Computed values

compound; system; functional; remark; shortest bond length Ru-Ru [Å]; longest bond length Ru-Ru [Å]; bond length Ru-C (to the adsorbate) [Å]; bond length Ru-Si (to the adsorbate) [Å]
uncovered (0001) face of ruthenium; "surface Ru atom (bonded to 9 Ru, and to C and Si of the adsorbate; 0.1 Å above the adsorbate-free surface's top heavy atom) beside the adsorbed product of the step SiMe3* → SiMe2* + Me* (earlier: SiMe3(NMe2) dissociates at its bond to NMe2), coverage 0.99 per nm²"; r2SCAN+rVV10; the product may have lower forms; 2.60; 2.76; 2.56; 2.64